DFT results

Task: estimate the DFT-r2SCAN result for orthorhombic In3La2Sn3 (011) in Pmmm.
Answer: work function Φ 3.7 eV

Task: estimate the DFT-HSE06 result for Mg2HgZnS4 in I-4.
Answer: calculated direct band gap 2.95 eV and calculated E_g (with SOC) 2.92 eV

Q: What does r2SCAN+rVV10 give for CaScBi in I4/mmm (remark: the magnetic order is undecided)?
A: The total magnetic moment per atom is 0.3 μ_B/atom.

Task: estimate the DFT-r2SCAN result for tetragonal Al2VZn in P4/mmm.
Answer: calculated density 4.90 g/cm^3, ΔE vs. competing phases 44 meV atom⁻¹, cohesive energy 3.55 eV/atom and N(E_F) 0.34 per eV per atom

Q: What does r2SCAN+rVV10 give for the (201) surface of Sc4Sb3Te in Cmmm?
A: The work function Φ is 3.9 eV.

Task: estimate the G0W0 with spin-orbit coupling result for Cd4Te2SeS in I-42m.
Answer: calculated band gap 1.4 eV

Q: What does DFT-r2SCAN give for monoclinic C4HfZr5 in C2/m?
A: The rigidity modulus is 105 GPa and the Young's modulus (Y) is 259 GPa.

Task: estimate the DFT-r2SCAN result for the (010) surface of Ba8Sr8Ti15SnO48 in Imm2 (remark: may be polar).
Answer: specific surface energy 1.6 J/m^2

Task: estimate the DFT-HSE06 result for rhombohedral Cr3Mg2S8Sb in R-3m.
Answer: calculated direct band gap 1.16 eV and calculated E_g (with SOC) 1.07 eV

Task: estimate the DFT-HSE06 result for tetragonal Ge6N11Sc3 in P4bm.
Answer: calculated direct band gap 3.76 eV and calculated E_g (with SOC) 3.68 eV

Task: estimate the DFT-HSE06 result for Ti2VO5 in Cmcm.
Answer: calculated band gap 0.9 eV

Q: What does RPA, on RPBE's structures give for the (112) surface of ScIrAl5 in P4/mmm (sites: 1)?
A: The E_ads(Cl) from the RPA is -1.99 eV.

In the lab, BiLiO3 (Pccn) shows an optical gap of 1.63 eV (diffuse reflectance) and an optical gap of 1.8 eV (diffuse reflectance).
Q: What does DFT-HSE06 give for rhombohedral BiLiO3 in R-3?
A: The calculated direct band gap is 3.09 eV, the calculated E_g (with SOC) is 2.92 eV, the calculated density is 7.01 g/cm^3 and the ΔE vs. competing phases is 62 meV atom⁻¹.

Task: estimate the r2SCAN+U result for monoclinic CrFeO6Y2 (21-1) in P21/c.
Answer: specific surface energy 1.5 J/m^2

Q: What does DFT-r2SCAN give for orthorhombic CuS3Tb4 in Cmmm?
A: The rigidity modulus is 44 GPa and the Young's modulus (Y) is 113 GPa.

Task: estimate the DFT-r2SCAN result for SrGe(PO4)2 in C2/c.
Answer: formation energy from the elements -2.5 eV/atom

Q: What does r2SCAN+rVV10 give for inverse trirutile Mn2O6Te in P42/mnm?
A: The formation energy from the elements is -1.7 eV/atom.

Task: estimate the the study of doping limits (r2SCAN+rVV10, against HSE06's band edges) result for chalcopyrite As2SiZn.
Answer: n-type Fermi-level limit below E_C 0.39 eV and E_F − E_V at the p-type doping limit -0.40 eV

Task: estimate the DFT-r2SCAN result for orthorhombic FeGeV2 in Ama2.
Answer: rigidity modulus 102 GPa and Young's modulus (Y) 254 GPa

Q: What does r2SCAN+rVV10 give for rhombohedral S2TlTm in R-3m?
A: The calculated density is 7.29 g/cm^3 and the ΔE vs. competing phases is -46 meV atom⁻¹.

Task: estimate the r2SCAN+rVV10 result for tetragonal AlAuSe2 in P42/m.
Answer: V/N 27 Å³/atom

Task: estimate the r2SCAN+rVV10 result for tetragonal Cd8Cu16Sn7Te32Zr in I-42m.
Answer: formation energy from the elements -0.3 eV/atom

Q: What does the study of doping limits (r2SCAN, against HSE06's band edges) give for rhombohedral B2Ba2MgO6 in R-3m?
A: The n-type Fermi-level limit below E_C is 1.86 eV and the E_F − E_V at the p-type doping limit is 0.41 eV.

Task: estimate the DFT-r2SCAN result for Th3Pd2Cu in P21/m.
Answer: bulk modulus B_0 94 GPa